Simulation summary

[rev-vdW-DF2] Al(hfac)(CH3) adsorbed on Ru(0001), hfac: hexafluoroacetylacetonate: maximum C-C bond length within the adsorbate = 1.52 Å, maximum C-F bond length within the adsorbate = 1.38 Å